Simulation summary

Calculations on the recoil ejection of SiF from the surface of slab of Si(100)-(2×1) with each dimer atom capped by one Cl and 6.8 caps per nm² subsequently exchanged for F (kick along the outward normal to the group SiF as a whole, which has 3 Si-Si bonds to the surface and whose Si lies 1.51 Å below the highest atom, 1.18 nm² cell at 0 K, one trajectory after a recoil of 8.553 eV) with r²SCAN molecular dynamics yield a SiF center-of-mass kinetic energy along the surface normal at 101.88 fs of 1.19 eV and a SiF center-of-mass kinetic energy along the surface normal at 124.66 fs of 0.96 eV.